monoclinic VIr2Se6 (C2/m, monoclinic); DFT-PBEsol; formation energy: -0.42 eV/atom
hexagonal MgCu2In (P63/mmc, hexagonal); mBEEF; density of states within about 0.2 eV of the Fermi level: 0.282 states/eV per atom